Simulation summary

According to r2SCAN, φ-AgIn2 (I4/mcm) has a density of states at the Fermi energy of 0.38 per eV per atom.